Crystal & Space group & Functional & Magnetic moment per atom [μB/atom] \\
\hline
C8H10O8P2U & P21/c & r2SCAN+rVV10 & 0.00 \\